Computed values

La4Ce3AcN8 [R-3m, #166] by r2SCAN -> calculated band-gap energy 0.00 eV